Simulation summary

With rev-vdW-DF2, we obtain for the H-transfer step from adsorbed CH3C(CH)CHC(CH2)CH2 to the Ru(10-15) surface, CH3C(CH)CHC(CH2)CH2* → CH3C(C)CHC(CH2)CH2* + H* (remark: not checked against measurements) a ΔE_r (each adsorbed species calculated separately) of -0.64 eV.
Calculations on the H-transfer step from adsorbed CH3OH to the Mo(321) surface, CH3OH* → CH3O* + H* with rev-vdW-DF2 (remark: not checked against measurements) yield a ΔE_r (each adsorbed species calculated separately) of -1.73 eV.
With rev-vdW-DF2, we obtain for the dissociation of adsorbed cyclo[CH2CHCHCHCHCH] into adsorbed C6H6 and H on the Rh(111) surface (remark: not checked against measurements) a ΔE_r (each adsorbed species calculated separately) of -0.60 eV.
With rev-vdW-DF2, we obtain for the reaction IrF3* → IrF2* + F* on Ir(111) (remark: this method puts whole depositions too far uphill) a ΔE_r (each adsorbed species calculated separately) of 0.24 eV.
Calculations on the reaction O-H* + CoCp2 → O-Co(C5H5)* + CpH (CoCp2 = bis(cyclopentadienyl)cobalt) on amorphous SiO2 with 4.1×10¹⁴ OH/cm² (1.45 nm² of surface per supercell) with r2SCAN+rVV10 (remark: not checked against measurements; one patch of a glass that a learned potential made; other bonds change too; the slab has a lower form) yield a reaction energy before product desorption, relative to the separated reactants of -0.65 eV.
Calculations on the reaction cyclo[CH(SiCl)CHCHCHCH]* → cyclo[CH(Si)CHCHCHCH]* + Cl* on Si-terminated hexagonal MoSi2(10-11) with rev-vdW-DF2 (remark: not checked against measurements) yield a ΔE_r (each adsorbed species calculated separately) of -0.50 eV.
With r2SCAN+rVV10//rev-vdW-DF2, we obtain for CH3NH2(ads) → CH3(ads) + NH2(ads) on mixed-terminated (Al/Co) CoAl(110) (remark: not checked against measurements; the slab's lower magnetic state isn't used) a ΔE_r (each adsorbed species calculated separately) of -0.56 eV.
With r2SCAN+rVV10, we obtain for the reaction N-H* + MoCp2H2 → N-MoH(C5H5)2* + H2 (MoCp2H2 = bis(cyclopentadienyl)dihydridomolybdenum) at a full inhibitor layer of acetylacetone (enol) (bound by Hacac + NH2* → C5H7O2* + NH3; 3.4 per nm²), less one molecule per cell, on a-Si3N4 surface bearing 4.3 NH2 groups and 4.3 NH groups per nm² (1.16 nm² of surface per supercell) (remark: not checked against measurements; its edge-sharing tetrahedra may be unusually reactive; one patch of a glass that a learned potential made; the slab has a lower form) a reaction energy before product desorption, relative to the separated reactants of 1.39 eV.
Calculations on the reaction [C4H7O]* + MoF6 → F* + [C4H7O]MoF5* at a full inhibitor layer of butanal (bound by butanal → C4H7O* + ½ H2; 5.6 per nm²), less one molecule per cell, on bare TiN(100) surface (1.78 nm² of surface per supercell) with optB88-vdW//r2SCAN+rVV10 (remark: not checked against measurements) yield a reaction energy before product desorption, relative to the separated reactants of -2.11 eV.